Simulation summary

body-centred cubic Mo(110) / O / body-centred cubic Mo(110) stack with O at 44.5 × 10¹⁴ cm⁻², listed from the bottom up, close-packed rows parallel by PBEsol + Landauer transport (remark: the same calculation in r2SCAN missed its lab check on sharp joins of pure metals; an idealized interface; its magnetic state is unsure; a lower structure may exist) → resistance-area product 6.35 fΩ m², R̄ 88.3 %, ballistic Landauer conductance per unit area 0.1392 ×10¹⁵ S/m²
one Ag atom on free-standing pristine graphene, at 4% biaxial tension by rev-vdW-DF2 on r2SCAN+rVV10 geometries (remark: not checked against measurements) → ΔE‡ for passage through the sheet, relative to the landing site 9.70 eV
reaction Ti(CH3CH(CH3)OH)N* → TiN* + CH3CH(CH3)OH* on N/Ti-terminated TiN(100) by harmonic transition-state theory on rev-vdW-DF2 (remark: this method missed its lab check on barriers) → log10 k_fwd (s⁻¹) at 200 °C 7.4, log10 k_fwd (s⁻¹) at 300 °C 8.3, log10 k_fwd (s⁻¹) at 400 °C 8.8, log10(k_rev/s⁻¹) at 300 °C, per site at unit coverages 12.0
surface reaction Co(CO)3(NO)(ads) + O(ads) → Co(CO)2(NO)(ads) + CO2(ads) on Co(0001) by r2SCAN+rVV10//rev-vdW-DF2 (remark: the same calculation in rev-vdW-DF2 missed its lab check; a ligand is bound by another atom than usual; its magnetic state may differ from rev-vdW-DF2's; only an estimate, as no saddle converged) → activation energy relative to the separately adsorbed reactants 1.54 eV
a-In2O3, O atom (neighbours In at 2.08 Å (which has 5 O), In at 2.11 Å (5 O), In at 2.24 Å (6 O), In at 2.29 Å (7 O); 2.52 Å from the defect) at interstitial H (charge -1; as H on metal; nearest metals In at 1.9 Å, In at 2.0 Å, In at 2.8 Å, In at 2.8 Å and In at 3.3 Å) by DFT (r2SCAN) (remark: not checked against measurements; a learned potential made the glass; usually not the lowest form at this charge; without the cell's charged background, about 0.2 eV higher per unit of positive charge; with the core hole its sign may differ) → initial-state oxygen 1s core-electron binding energy minus its mean value in the film without defects -0.49 eV, initial-state O 1s core-level binding energy shift relative to the same atom in the defect-free structure -0.49 eV
monoclinic gallium sesquioxide, Fe(Ga), on the 4i site with 6 O neighbours at a mean 2.00 Å by hybrid DFT (HSE06) (remark: a further charge may be stable; this method missed its lab check) → lower end of the stable charge-state range -1 e
the reaction MoOCl* → MoCl* + O* on Si-terminated Mo3Si(110) by r2SCAN+rVV10//rev-vdW-DF2 (remark: the same calculation in rev-vdW-DF2 missed its lab check; no saddle was found on the path) → energy barrier of the proposed pathway from the adsorbed reactant 0.95 eV
clean buckled-dimer Si(100)-p(2×2), reaction MoO2Cl2 → MoO2Cl* + Cl* (dissociative adsorption), 1.18 nm² cell by HSE06-D3(BJ)//r2SCAN+rVV10 (remark: not checked against measurements) → energy change on going from the separated reactants to the product -4.12 eV
single W atom adsorbed on clean orthorhombic NiSi(010) (Pnma axes, b shortest) by rev-vdW-DF2 (remark: the same calculation in r2SCAN+rVV10 missed its lab check on barriers; the thin slab distorts; the surface is metastable, as it has a lower form) → hopping diffusion barrier E_hop along the lowest-barrier direction 2.492 eV
gold (Au) [#225], Al(Au) by r2SCAN + defect scattering theory → dρ_0/dc (c → 0) 1.84 μΩ cm per at.%
(Mn_Ti–V_O) defect associate at the 180° domain wall lying in the (100) plane of tetragonal PbTiO3, with a and b clamped to SrTiO3, charge 0, defect at (0.5, 0.5, 0.5) and (0.5, 0, 0.5) of the non-polar parent's cell, one defect per 65 Å² of wall by PBEsol on r2SCAN+rVV10 geometries (remark: not checked against measurements) → energy of attraction between the defect and the domain wall (negative if they repel) 0.417 eV, absolute energy difference between the two domains 0.001 eV
methylated amorphous SiO2 (a model of SiOCH), with 2.8 Si-CH3 and 1.4 OH per nm², pyridine adsorbed, 1.45 nm² cell by transition-state theory on r2SCAN+rVV10 (remark: not checked against measurements; one patch of a glass that a learned potential made; the slab may have a lower form) → Arrhenius activation energy of molecular desorption at 250 °C 0.74 eV, log10 of the attempt frequency for molecular desorption in s⁻¹ at 250 °C 16.6, common logarithm of k_des in s⁻¹ for the molecularly adsorbed species leaving intact at 150 °C 7.7, common logarithm of k_des in s⁻¹ for the molecularly adsorbed species leaving intact at 250 °C 9.4, common logarithm of k_des in s⁻¹ for the molecularly adsorbed species leaving intact at 350 °C 10.6, common logarithm of k_des in s⁻¹ for the molecularly adsorbed species leaving intact at 450 °C 11.4
sigma-5 (210)[001] symmetric tilt grain boundary in fcc Ir with Mn impurity, one solute atom per 0.83 nm² by RPBE (remark: the same calculation in r2SCAN missed its lab check) → solute binding energy at the most stable site relative to a substitutional site in bulk Ir, negative if bound 0.01 eV
4H-carborundum [#186], Na(Si), on the 2a site with 4 C neighbours at a mean 1.88 Å by r2SCAN with HSE06 band edges (remark: an unsure finite-size correction; the host's gap may be too narrow) → (2-/3-) triple acceptor level above the valence band 2.33 eV, (2-/3-) triple acceptor level below the conduction band 0.81 eV
SiF2 adsorbate on Ni-terminated δ-Ni2Si(100) (lattice axes b < a < c) by detailed balance with unit sticking on RPBE//rev-vdW-DF2 (remark: the same calculation in rev-vdW-DF2 missed its lab check on binding energies) → log10 of the desorption rate constant in s⁻¹ at 200 °C -1.2, log10 of the desorption rate constant in s⁻¹ at 300 °C 1.9, log10 of the desorption rate constant in s⁻¹ at 400 °C 4.0
dissociative electron capture by gaseous CI3 to give CI2 + I⁻ by r2SCAN-D4//ωB97X-D3(BJ) (remark: not checked against measurements) → minimum energy thermochemically required for the reaction at 0 K -1.05 eV
free pair of neutral germanium and xenon atoms, lowest electronic state found, the interaction energy over the bare nuclei's repulsion by scalar-relativistic r2SCAN (remark: not checked against measurements) → screening function at an interatomic distance of 1.3 Å 0.00327, screening function at an interatomic distance of 1.4 Å 0.00244, screening function at an interatomic distance of 1.5 Å 0.00182, screening function at an interatomic distance of 1.6 Å 0.00135, screening function at an interatomic distance of 1.8 Å 0.000718, screening function at an interatomic distance of 2 Å 0.000365
a parallel bilayer of GaSe-type AlS on H-MoTe2 in AbA BccB stacking, sites lettered from the bottom, anions in capitals, strained to a common lattice by r2SCAN+rVV10 (remark: not checked against measurements) → calculated band-gap energy 0.95 eV
[NbO(NH3)(OH)3(H2O)](aq) (distorted Oh, singlet) → [NbO(NH3)(OH)3](aq) (TBP, singlet), balanced by liquid water by r2SCAN-D4/SMD//B3LYP-D4 with no outer waters (remark: not checked against measurements) → change in standard Gibbs free energy at 25 °C 1.6 kJ mol⁻¹
the reaction CH2NH2* → CH2* + NH2* on Ni(111) by harmonic transition-state theory on optB88-vdW//rev-vdW-DF2 (remark: the same calculation in rev-vdW-DF2 missed its lab check on barriers) → log10 k_fwd (s⁻¹) at 200 °C 2.0, log10 k_fwd (s⁻¹) at 300 °C 4.0, log10 k_fwd (s⁻¹) at 400 °C 5.4, log10(k_rev/s⁻¹) at 300 °C, per site at unit coverages 2.4
the gas-phase silylation ScCl3 + SiH4 → Sc(SiH3)Cl2 + HCl by transition-state theory with Eckart tunneling on PW6B95-D3(BJ)//ωB97X-D3(BJ) (remark: not checked against measurements; in ωB97M-V at 300 °C it's limited by the products' separation, so only an upper bound) → log10 k_HPL at 100 °C (k in cm³/molecule/s) -38.8, log10 k_HPL at 200 °C (k in cm³/molecule/s) -32.3, log10 k_HPL at 300 °C (k in cm³/molecule/s) -28.0, log10 k_HPL at 400 °C (k in cm³/molecule/s) -25.1
wurtzite GaN alloyed with Mg and Ti at 8.33% and 8.33% of the cation sites, respectively, stress-free, one quasi-random Ga40Mg4Ti4N48 cell by hybrid DFT (HSE06) (remark: not checked against measurements) → electromechanical coupling factor kt² 2.4 %
PtS2 monolayer on a polar α-In2Se3 monolayer, 2×2 on √3×√3 cells, rotated by 30°, the polar layer strained to fit, the polar layer's dipole towards PtS2, which lies on its fourfold side by rev-vdW-DF2 with spin-orbit coupling (remark: not checked against measurements) → CBM offset ΔE_CBM of PtS2 referenced to the polar layer -0.118 eV, conduction band minimum of PtS2 relative to the vacuum level below the polar layer -5.804 eV
the gas-phase dissociative ionization e⁻ + GaCl2(NH2) → GaCl(NH2) + Cl⁺ + 2 e⁻ by ωB97M-V//ωB97X-D3(BJ) (remark: not checked against measurements) → minimum energy thermochemically required for the reaction at 0 K 17.33 eV